Calculated properties

[optB88-vdW] In₆GaSn₂(100) surface [C2/m, monoclinic], 18.6 Å slab (remark: doubtful): density of states within about 0.2 eV of the Fermi level = 0.469 states/eV per atom
[DFT-PBEsol] In₆GaAs₃Sb₄ [Cm, monoclinic]: formation energy = -0.11 eV per atom
[DFT-PBEsol] Ni₃AuIn₂ [P6̄m2, hexagonal], neutral In vacancy (9-fold site), calculated in a cell of 36 atoms: density of states within about 0.4 eV of the Fermi level = 0.897 states/eV per atom
[DFT (r2SCAN)] CrIr₅(110) surface [Amm2, orthorhombic], 6.9 Å slab (remark: doubtful): magnetic moment = 0.24 μB per atom
[hybrid DFT (HSE06)] PdNiCu4 [P4/mmm], (110) surface, 9.4 Å film: calculated band gap = 0.00 eV
[HISS] RuAgF6 [P-31c], Fe substituting for Ru, 1 in 6 (remark: doubtful): calculated widest gap near the Fermi level = 0.965 eV
[LAK] Si2CGe [Cm], Ga substituting for Si (site 4 of 6), 5.56% Ga: density of states within about 0.4 eV of the Fermi level = 0.094 states/eV per atom
[PET-OMat-S (machine-learned potential)] MgCd₂Zn₃Se₆ [P3m1, trigonal], neutral Zn vacancy (site 1 of 3), 36-site supercell, all Δμ = 0 relative to the elemental phases: formation energy = 2.99 eV